| compound | system | method | remark | result |
|---|---|---|---|---|
| gaseous OsCl3 | name: osmium trichloride | r²SCAN-D4//ωB97X-D3(BJ) | not checked against measurements; includes a large, rough spin-orbit shift | anion vertical electron detachment energy (VEDE) 2.79 eV |
| gaseous Rh(OMe) | name: methoxorhodium | CCSD(T)//ωB97X-D3(BJ) | not checked against measurements; a ground state's spin is unsure; not a one-electron transition, so may not be a spectrum's first strong band | anion vertical electron detachment energy (VEDE) 1.22 eV |
| gaseous SiF3Cl | name: chlorotrifluorosilane | ωB97M-V//ωB97X-D3(BJ) | not checked against measurements | anion vertical electron detachment energy (VEDE) 2.59 eV |
| gaseous RhCl(CO) | name: carbonylchlororhodium | r²SCAN-D4//ωB97X-D3(BJ) | not checked against measurements | anion vertical electron detachment energy (VEDE) 2.88 eV |
| gaseous Co(OH)2 | name: dihydroxocobalt | B2GP-PLYP-D3(BJ)//ωB97X-D3(BJ) | not checked against measurements; spin-contaminated; an electronic state is unsure | anion vertical electron detachment energy (VEDE) 1.29 eV |
| gaseous PMe2(NCO) | name: (isocyanato)dimethylphosphine | r²SCAN-D4//ωB97X-D3(BJ) | not checked against measurements; the ion is at best metastable | vertical detachment energy of the anion (weakly bound fragments) 3.39 eV |
| gaseous AlH3(thf) | name: trihydrido(tetrahydrofuran)aluminium | B2GP-PLYP-D3(BJ)//ωB97X-D3(BJ) | not checked against measurements; the ion is at best metastable | vertical detachment energy of the anion (weakly bound fragments) 1.19 eV |
| gaseous SnMe3I | name: iodotrimethyltin | r²SCAN-D4//ωB97X-D3(BJ) | not checked against measurements; probably a little low, as the bonds to iodine come out too short | anion vertical electron detachment energy (VEDE) 1.87 eV |
| gaseous SiHF3 | name: trifluorosilane | r²SCAN-D4//ωB97X-D3(BJ) | not checked against measurements; the ion is at best metastable | anion vertical electron detachment energy (VEDE) 1.89 eV |
| gaseous ZrCl2I | name: dichloroiodozirconium | CCSD(T)//ωB97X-D3(BJ) | not checked against measurements; a ground state's spin is unsure; probably a little low, as the bonds to iodine come out too short | anion vertical electron detachment energy (VEDE) 1.72 eV |
| gaseous CoF2Cl | name: chlorodifluorocobalt | CCSD(T)//ωB97X-D3(BJ) | not checked against measurements; not a one-electron transition, so may not be a spectrum's first strong band | anion vertical electron detachment energy (VEDE) 4.67 eV |
| gaseous WF(NH2) | name: amidofluorotungsten | CCSD(T)//ωB97X-D3(BJ) | not checked against measurements | anion vertical electron detachment energy (VEDE) 1.24 eV |